First-principles data

Calculations on the (11-20) surface of CsBrF6 (R-3) (4.0 Å film) with PBE+D3 yield a theoretical energy gap of 3.75 eV.